Simulation summary

YTaO4(001)/Bi2O3(010) interface by r2SCAN+rVV10 with HSE06 band edges -> VBM of YTaO4 relative to Bi2O3 -1.24 eV
F-43m CdSe(110) on P-4m2 InGaAs2(100) [zincblende (110)] by HSE06 hybrid DFT (remark: not checked against measurements) -> VBM of CdSe relative to InGaAs2 -0.96 eV, CBM of CdSe relative to InGaAs2 -0.16 eV
C2/m SrBi2O4(100) on Fm-3m ZrO2(110) by r2SCAN+rVV10 with HSE06 band edges -> VBM of SrBi2O4 relative to ZrO2 0.19 eV, CBM of SrBi2O4 relative to ZrO2 -1.27 eV
BP(110)/PbS(100) interface by r2SCAN+rVV10 with HSE06 band edges -> VBM of BP relative to PbS -0.73 eV
Fm-3m ZrO2(111) on R-3m KLaO2(0001) by r2SCAN+rVV10 with HSE06 band edges -> VBM of ZrO2 relative to KLaO2 -3.96 eV, CBM of ZrO2 relative to KLaO2 -4.09 eV
tetragonal HfO2(001)/BaSrTi2O6(110) [perovskite (100)] interface by r2SCAN+rVV10 with HSE06 band edges -> VBM of HfO2 relative to BaSrTi2O6 -0.98 eV, CBM of HfO2 relative to BaSrTi2O6 2.02 eV
ZnGeAs2(110)/CdSiAs2(110) interface by r2SCAN+rVV10 (remark: not checked against measurements) -> VBM of ZnGeAs2 relative to CdSiAs2 0.34 eV, CBM of ZnGeAs2 relative to CdSiAs2 -0.18 eV
I-42d ZnSnP2(110) on Fm-3m CdF2(110) by r2SCAN+rVV10 with HSE06 band edges -> VBM of ZnSnP2 relative to CdF2 4.38 eV, CBM of ZnSnP2 relative to CdF2 0.87 eV
BaAgSb(10-10)/CdZnTe2(100) [zincblende (110)] interface by r2SCAN+rVV10 with HSE06 band edges -> VBM of BaAgSb relative to CdZnTe2 1.16 eV, CBM of BaAgSb relative to CdZnTe2 -0.01 eV
InGaN2(100) [wurtzite (11-20)]/RbDyO2(0001) interface by r2SCAN+rVV10 with HSE06 band edges (remark: 4f levels left out) -> VBM of InGaN2 relative to RbDyO2 -1.21 eV, CBM of InGaN2 relative to RbDyO2 -4.66 eV
I-42m Ag2BaGeS4(110) on P-3m1 HfS2(0001) by r2SCAN+rVV10 with HSE06 band edges -> VBM of Ag2BaGeS4 relative to HfS2 1.23 eV, CBM of Ag2BaGeS4 relative to HfS2 1.01 eV
Ca4As2O(001)/Cu3NbS4(110) interface by r2SCAN+rVV10 with HSE06 band edges -> VBM of Ca4As2O relative to Cu3NbS4 1.62 eV, CBM of Ca4As2O relative to Cu3NbS4 0.90 eV